DFT (LDA) predicts that tin sesquiselenide(010) surface (Pnma, No. 62) (8.0 Å thick film) (remark: doubtful: it includes the strain energy of another functional's geometry) has a surface formation energy of 0.49 J/m^2.

hybrid DFT (HSE06) predicts that the (11-20) surface of SrAuP (P-6m2) (4.3 Å film) (remark: doubtful: it includes the strain energy of another functional's geometry) has a surface formation energy of 0.82 J/m^2.

DFT (r2SCAN) predicts that YCu$_{4}$P$_{2}$(001) surface (P4$_{2}$/mnm, No. 136) (3.7 Å thick film) has a surface formation energy of 1.32 J/m^2.

HSE12s gives FeAuZn(101) surface (P4/nmm, No. 129) (11.3 Å thick film) (remark: doubtful: it includes the strain energy of another functional's geometry) a surface formation energy of 1.12 J/m^2.

DFT (r2SCAN) predicts that the (101) surface of Nb5WMn4 (P4/mmm) (12.0 Å film) has a surface formation energy of 2.40 J/m^2.

DFT-PBEsol predicts that a (10-10) slab of Cd3SSeTe (P6_3mc) (film thickness 11.3 Å) has a surface formation energy of 0.24 J/m^2.

DFT-PBEsol predicts that Y$_{3}$Sc$_{2}$InN$_{6}$(100) surface (C2/m, No. 12) (5.0 Å thick film) has a surface formation energy of 2.84 J/m^2.

DFT (LDA) gives Sc$_{2}$PdAg(110) surface (P4/mmm, No. 123) (14.1 Å thick film) (remark: doubtful: it includes the strain energy of another functional's geometry) a surface formation energy of 1.33 J/m^2.

DFT-PBEsol gives the (100) surface of Cu3Sn (I4/mmm) (3.8 Å film) a surface formation energy of 1.16 J/m^2.

PET-OMat-S (machine-learned potential) gives the (11-20) surface of CuHfNS (R-3m) (9.0 Å film) a surface formation energy of 0.90 J/m^2.

HISS predicts that Cs$_{2}$SrZn$_{2}$S$_{4}$(010) surface (C2/m, No. 12) (8.1 Å thick film) (remark: doubtful: it includes the strain energy of another functional's geometry) has a surface formation energy of 0.50 J/m^2.

DFT (r2SCAN) predicts that Sr$_{2}$CuSi(11-20) surface (R3m, No. 160) (8.3 Å thick film) has a surface formation energy of 0.71 J/m^2.

DFT-PBEsol gives zinc diarsenide(100) surface (P4$_{3}$2$_{1}$2, No. 96) (8.0 Å thick film) a surface formation energy of 0.77 J/m^2.

PET-MAD-S 1.6 (machine-learned potential) gives La$_{3}$RhSe$_{2}$(001) surface (I4/mmm, No. 139) (8.9 Å thick film) a surface formation energy of 0.46 J/m^2.

DFT-PBEsol gives WCo$_{3}$(100) surface (Pmmn, No. 59) (6.1 Å thick film) a surface formation energy of 3.08 J/m^2.

hybrid DFT (HSE06) gives Ta$_{2}$NbRu(110) surface (Fm-3m, No. 225) (9.0 Å thick film) (remark: doubtful: it includes the strain energy of another functional's geometry) a surface formation energy of 2.76 J/m^2.